DFT results

regular As–As bond with a single additional H atom, near the Al$_{2}$O$_{3}$/As-terminated In$_{0.5}$Ga$_{0.5}$As(001) interface, 1.2 Å into the In0.5Ga0.5As from interface 2, the lower As-terminated (001) face of In0.5Ga0.5As against Al2O3; r²SCAN (remark: one site in one model; one charge is only metastable; the passivant doesn't stay bonded at the defect; includes a wider rearrangement of the stack; the same calculation in HSE06 missed its lab check); transition level above valence band of In0.5Ga0.5As (+2/+1): -1.67 eV; transition level above valence band of In0.5Ga0.5As (+1/0): 0.62 eV; transition level above valence band of In0.5Ga0.5As (+1/-1): 0.36 eV